Formula; System; Method; Remark; C_Q(¹⁷O) [MHz]; Asymmetry parameter of the nuclear quadrupole interaction
non-crystalline InGaZnO4 formed by cooling at 3 kelvin per picosecond; "O atom (bonded to 1 Ga and 2 Zn; 3.63 Å from the defect) at interstitial H (charge -1; as a hydroxyl; nearest metals Ga at 2.4 Å, In at 2.4 Å, Zn at 2.4 Å, In at 2.7 Å and Ga at 3.4 Å)"; r2SCAN meta-GGA; "such values missed their lab check; a learned potential made the glass; metals trap two of the electrons, and in HSE06 such forms are almost never as stable as charge +1; includes a lasting rearrangement of the glass"; 3.05; 0.49